Computed values

## HfAlC₂ (R3̄m)
MS2 results
calculated VBM–CBM gap: 0.00 eV